Calculated properties

Crystal & Space group & Method & Result \\
\hline
NaYSn2Cl8 & P2/m & r2SCAN+rVV10 & average Na Bader charge 0.89 e; average Y Bader charge 2.19 e; average Sn Bader charge 1.37 e; average Cl Bader charge -0.73 e \\
RaZnS$_{2}$ & Cmcm & r2SCAN+rVV10 & average Ra Bader charge 1.53 e; average Zn Bader charge 0.93 e; average S Bader charge -1.23 e \\
Zr$_{8}$Sn$_{4}$CN$_{3}$ & P$\bar{3}$m1 & r2SCAN & average Zr Bader charge 1.53 e; average Sn Bader charge -1.02 e; average C Bader charge -2.19 e; average N Bader charge -1.98 e \\
C16H12N2 & P21/c & r2SCAN+rVV10 & average C Bader charge 0.12 e; average H Bader charge 0.05 e; average N Bader charge -1.28 e \\